Computed values

RuAl in P213 / r2SCAN meta-GGA / density of states within about 0.2 eV of the Fermi level: 0.701 states/eV per atom
indium gallium sulfide (InGaS₂) in P6₃mc / HSE06@PBE / theoretical band gap: 1.78 eV
LiCrPO4 in I-4 / PET-OMat-S (machine-learned potential) (remark: without LO-TO splitting) / top optical phonon: 961 cm⁻¹
germanium selenide, 2D sheet, uniaxial strain ε_yy = -1%, y in-plane and ⊥ shortest lattice vector / HSE06 hybrid DFT / theoretical smallest direct gap: 1.212 eV
hafnium zirconium tin selenide (HfZrSnSe₆) in P3m1 / rev-vdW-DF2 / theoretical smallest direct gap: 0.912 eV
MgZnO2 in P3m1, +3% biaxial strain in the (0001) plane, other dimensions held / DFT (PBE) / energy relative to the unstrained cell: 16.60 meV/atom / mean in-plane stress, positive in tension: 7.643 GPa
1T-tin diselenide in P-3m1 / HSE06 hybrid DFT / theoretical smallest direct gap: 1.566 eV [lab value: smallest direct gap = 1.62 eV (CdI2 type, single crystal, 300 K, forbidden direct transitions, optical absorption edge)]
La₅N₄P in C2/m / PET-MAD-S 1.6 (machine-learned potential) / lowest optical phonon at the zone centre (negative if imaginary): 21.77 cm⁻¹